formula, system, method, remark, +4/+3 CTL referenced to the VBM of amorphous In₂O₃ [eV]
V_O–N complex near the a-HfO₂/a-In₂O₃ interface, "z = 5.4 Å into amorphous HfO₂, with z = 0 at interface 1", TASK, one site in one model; a metastable level in HSE06; the defect moves or rebonds away from this site; includes a wider rearrangement of the stack; an unsure charge correction; the same calculation in HSE06 missed its lab check, 0.46